Simulation summary

LDA+U run on O6UV2 (P-31m), Nb_V, 25% Nb (remark: doubtful) finished: density of states within about 0.4 eV of the Fermi level = 0.433 states/eV per atom, spin polarisation near the Fermi level = 82.03 %
MS1 run on PdGa3Sn (P21/m) (remark: doubtful: it includes the strain energy of another functional's geometry) finished: energy of formation = -0.28 eV per atom
DFT-PBEsol run on Ge2NiPdPt2 (P3m1), Cu_Pt (next to 4 Ge, 3 Pd and 3 Pt), 1 in 12 finished: substitution energy = 1.01 eV
DFT-r2SCAN run on Ag3Ba2Bi4Y (P-4m2), Bi_Ag^{0} (4-fold site), 30-atom cell, from the pure elements finished: defect formation energy = -0.14 eV
r²SCAN+rVV10 run on CoS2O6F2 (P-3), neutral F vacancy, 33-atom cell, from the pure elements finished: defect formation energy = 4.02 eV
DFT-r2SCAN run on Al5Cu2Ni3(100) surface (Cmmm), 6.1 Å film finished: density of states within about 0.2 eV of the Fermi level = 0.433 states/eV per atom
vdW-DF-cx run on HfSe3 (P21/m) finished: density of states within about 0.4 eV of the Fermi level = 0.125 states/eV per atom
r²SCAN+D3(BJ)-ATM run on Ca2In8Ga (Cmmm), Sn substituting for In (site 3 of 3), 1 in 24 finished: density of states within about 0.4 eV of the Fermi level = 0.413 states/eV per atom
DFT-PBEsol run on F5ScSn (C2/c), V_F^{0} (next to 1 Sc and 1 Sn), 28-atom cell finished: calculated widest gap near the Fermi level = 2.369 eV, calculated gap between filled and empty levels = 0.730 eV
DFT (LDA) run on CoY2Zn(110) surface (P4/mmm), 9.6 Å film (remark: doubtful: it includes the strain energy of another functional's geometry) finished: surface energy = 1.24 J/m²
r²SCAN+rVV10 run on FePt2Ni (I-4m2) finished: volume = 13.4 Å³ per atom
DFT-r2SCAN run on CrRaS2(001) surface (P4/nmm), 9.1 Å film finished: mean distance to the nearest neighbour = 2.656 Å, distance between the film's outermost nuclei = 6.382 Å, shortest distance between two atoms = 2.416 Å
DFT-r2SCAN run on As3Se4, Sb_As (site 1 of 2) in a sheet, 1 in 12 finished: lattice constant a = 3.928 Å, height between the outermost atoms = 9.447 Å, mean distance from the doped site to its 6 nearest neighbours = 2.839 Å, change in area per atom = 1.181 %
r²SCAN+D3(BJ) run on PbCdBr2I2 (C2/m), sheet, 1 layer finished: energy of formation = -1.03 eV per atom
GAM run on Pd2Y3Zn (P-3m1), V_Y^{0} (next to 7 Pd, 6 Y and 1 Zn), 36-atom cell, from the pure elements (remark: doubtful: it includes the strain energy of another functional's geometry) finished: defect formation energy = 2.17 eV
DFT-HSE06 run on Co2SSb2Te (P2_1) (remark: doubtful: it includes the strain energy of another functional's geometry) finished: energy of formation = -0.24 eV per atom